First-principles data

According to r²SCAN, Ta3GeC2(10-10) (P6_3/mmc) has an E_surf of 1.8 J m-2.

At the HSE06 level, AuSbSO2F6 (P2_1/c) shows a theoretical electronic band gap of 2.9 eV.

At the r²SCAN level, a neutral vacancy on the oxygen sublattice (V_O) in Ca5Ge3O11 (P-1) (O-rich chemical potentials) shows a formation energy of 3.5 eV.

According to r²SCAN, Mo3Ti5(001) (Pmm2) (remark: on the first side of (001), next to Ti) has a r2SCAN E_act for CH4_ads dissociation of 0.65 eV, a CH4 dissociation barrier starting from the gas-phase molecule at the r2SCAN level of 0.551 eV, an EFS(CH4 dissociation, adjacent fragments, r²SCAN) of -0.81 eV and a transition-state (TS) energy for CH4 splitting at the r2SCAN level of 0.55 eV.

At the r2SCANh level, Mg8Hg7Zn16SnS32 (P-42m) shows a magnetic moment of 0.0 μ_B/atom.

According to r²SCAN, ScLa3O6(111) (Ia-3) has an ionisation energy of 4.8 eV.

According to r2SCANh, YAg16Ga7B8S32 (I-4) has a theoretical band gap with SOC of 2.71 eV, a mass per unit volume of 4.65 g cm⁻³ and a formation energy with respect to competing phases of 43 meV per atom.

According to HSE06+D3, HgTe (P3221) has an E_form of -0.2 eV atom⁻¹. Experimentally, HgTe (F-43m) has a formation enthalpy of -7.6 kcal/mol (298 K).

At the the study of adsorption in HSE06+D4 (starting from r2SCAN's structures) level, Ga2VTi3N2(0001) (P3m1) shows a H adsorption energy (HSE06+D4) of -1.58 eV.

At the r²SCAN level, Zr4ScN(100) (C2/c) shows a WF of 3.5 eV.

At the r²SCAN level, IrFe3Sc2 (P6_3/mmc) shows an average vacancy-set energy of 2.68 eV.

At the PBEsol level, SnNb4C3 (P6_3/mmc) shows a bulk modulus of 228 GPa.